r²SCAN run on 3C-SiC (F-43m), Fe substitutional on Si (Fe_Si) finished: nearest-neighbour Fe–C distance, charge state +2 = 1.88 angstrom, Δr(Fe) from the lattice site, q = +2 = 0.01 angstrom, nearest-neighbour Fe–C distance, charge state -1 = 2.00 angstrom, Δr(Fe) from the lattice site, q = -1 = 0.00 angstrom